Calculated properties

Hf2Mo2CN (space group Cmmm), P substituting for N, 1 in 4 | PBEsol | DOS near EF (about ±0.4 eV) 0.623 states/eV per atom
InAl₂ (space group P3̄m1), (101̄0) surface plane, 8.0 Å slab | PBE+D3(BJ) | WF 3.96 eV